| crystal | system | method | remark | E_vac − E_CBM [eV] |
|---|---|---|---|---|
| CdI2 | sheet | BLYP | - | 4.04 |
| SnZnSe2 | freestanding sheet, both in-plane lattice constants changed by +3.6% | LDA | doubtful | 4.98 |